First-principles data

At the BLYP level, TaTiSi4(010) surface (Amm2, no. 38) (5.3 Å thick film) shows a calculated band gap of 0.0 eV.

According to PBE, SiGe(0001) surface (P-6m2, no. 187) (6.5 Å layer with hydrogen surface passivation) has an electron affinity (EA) of 3.5 eV.

According to PET-OMAD-S (machine-learned potential), NbTa4C5 (R-3m, no. 166) has an E_f of -0.7 eV atom⁻¹.

According to SevenNet-l3i5 (machine-learned potential), Cd3Sc(0001) surface (P63/mmc, no. 194) (7.2 Å thick film) has a specific surface energy of 0.7 J/m2.

According to PBE, a neutral B interstitial in Ga3BAs4 (P-43m) (32-atom cell, from the pure elements) has an E_f of 2.4 eV.

According to HSE06@PBE, AlN(10-10) surface (10.8 Å thick film) has a calculated Eg^dir of 3.997 eV. In experiments on bulk AlN (wurtzite, P63mc), the band gap is 6.02 eV (298 K).

At the LDA level, a sheet of ScSbSe2Te (R3m) (1 layer) (remark: doubtful: it includes the strain energy of another functional's geometry) shows an E_f of -0.8 eV atom⁻¹.

According to PBE+D3, the (010) surface of GeSiO4 (Cmmm) (12.4 Å film) (remark: doubtful: it includes the strain energy of another functional's geometry) has a specific surface energy of 1.2 J/m2.

At the r2SCAN+rVV10 level, a sheet of Sn2SSe2Te (Pm, no. 6) (1 monolayer) (remark: doubtful) shows an E_vac − E_VBM of 5.8 eV.

According to PBEsol, Pd3Ti5Si8 (Pm, no. 6) has a V/N of 14 Å3/atom.

According to PBEsol, the (11-20) surface of WC-type NbN (P-6m2) (7.3 Å film) has a specific surface energy of 3.2 J/m2.

At the PBE+D3(BJ) level, a sheet of BiSbTe3 (R3m) (2 layers) shows a calculated Eg^dir of 0.494 eV.

According to PBE, alpha-AlLiO2(11-20) surface (R-3m, no. 166) (5.6 Å thick film) (remark: doubtful: it includes the strain energy of another functional's geometry) has a specific surface energy of 1.9 J/m2.

According to PBE, Sb_As (site 3 of 4) in AlGa4PAs4 (Cm, no. 8) (1/12 substitution) has a unit-cell edge length a of 7.013 Å, a length of lattice vector b of 4.050 Å, a c-axis lattice parameter of 16.69 Å, an avg. dopant–NN distance (4 neighbors) of 2.615 Å and a relative variation of the volume per atom of 1.663 %.

According to SCAN, cubic pyrochlore Ta2Ca2O7 (remark: doubtful: it includes the strain energy of another functional's geometry) has an E_f of -3.3 eV atom⁻¹.

According to LDA, SbAsTa2O8 (Pnn2, no. 34) (remark: doubtful: it includes the strain energy of another functional's geometry) has a ΔE_mix vs. Pnna AsTaO4 and Pnna SbTaO4 of -5.070 meV per atom.